DFT results

formula, symmetry, case, theory, remark, result
trigonal CsMnBiCl6, P312, -, r²SCAN, -, effective mass of electrons 1.26 m_e
IrNi3Ge2Si2, Pm, -, PBEsol, -, V/N 13.1 A^3/atom
rhombohedral SrMg2P2O8, R-3, -, r²SCAN, -, effective mass of electrons 0.44 m_e
monoclinic Sc2Nb2Fe2SiGe3, Cm, (100)-plane biaxial strain: +0.75%, SG4, -, average DOS within approximately ±0.2 eV of the Fermi level 0.716 states/eV per atom
MnFe3Si4, R3, -1.6% biaxial strain in the (0001) plane, r²SCAN, -, magnetic moment 0.63 μ_B/atom
monoclinic C20H8N2S4, P21, at 3 gigapascals, rVV10, -, distance from sulfur to the furthest atom in its first coordination sphere 1.745 Å; change in cell volume -12.02 %
BaAg2GeS4, I222, -, LDA, -, formation enthalpy -0.86 eV per atom
monoclinic Mo4W5, C2/m, (001)-plane biaxial strain: -1%, r²SCAN, -, average DOS within approximately ±0.2 eV of the Fermi level 0.471 states/eV per atom; strain energy 5.870 meV atom⁻¹; half-trace of the in-plane stress tensor (compression negative) -5.771 GPa
orthorhombic Ni5In3, Cmmm, -, PBEsol, -, average DOS within approximately ±0.2 eV of the Fermi level 0.578 states/eV per atom; VRH shear modulus G 45.38 GPa; Hill-averaged Young's modulus 124.0 GPa; Poisson's ratio νH in the Hill approximation 0.366; isotropic aggregate VP 4.718 km/s; shear sound speed (polycrystalline) 2.169 km/s
triclinic C4H5IN2O, P-1, at 8 gigapascals, r²SCAN+D3(BJ), -, effective mass of electrons 1.87 m_e
Y3VO6, R3, -, CHGNet 0.3.0 (machine-learned potential), -, incompressibility 129 GPa
As2SSe2, C2/m, at 1 GPa, MN12-SX, -, computed minimum direct energy gap 1.396 eV; hole eff. mass (directional harmonic avg.) 0.467 m_e; median optical excitation energy 3.580 eV
orthorhombic HfZrMo2Si2, Pmn21, -, MS0, doubtful: it includes the strain energy of another functional's geometry, formation enthalpy -0.62 eV per atom
rhombohedral NaGdSe2, R-3m, -, PBEsol, -, computed band-gap energy 1.34 eV
WC-type vanadium carbide, -, -, r²SCAN, -, isotropic aggregate VP 9.442 km/s; shear sound speed (polycrystalline) 5.342 km/s; elastic Debye temperature θD 841.3 K
NbGeAs, P4/nmm, -, r²SCAN, -, formation enthalpy -0.51 eV per atom